DFT results

CrIrSbO6 (P-421m) by r²SCAN → largest altermagnetic splitting 0.23 eV, mean altermagnetic splitting 0.048 eV, lead of the best altermagnetic order over the best other 3.7 meV per magnetic atom
ferric oxyhydroxide (I41md, no. 109) by r²SCAN → largest altermagnetic splitting 0.37 eV, mean altermagnetic splitting 0.066 eV, lead of the best altermagnetic order over the best other 10.4 meV per magnetic atom
alpha-iron(III) oxide (R-3c, no. 167) by r²SCAN+U+rVV10 → largest altermagnetic splitting 0.42 eV, mean altermagnetic splitting 0.072 eV, lead of the best altermagnetic order over the best other 84.3 meV per magnetic atom
MnFe2O3(OH)3 (Pmn21, no. 31) by r²SCAN+U → largest altermagnetic splitting 0.23 eV, mean altermagnetic splitting 0.072 eV, lead of the best altermagnetic order over the best other 26.5 meV per magnetic atom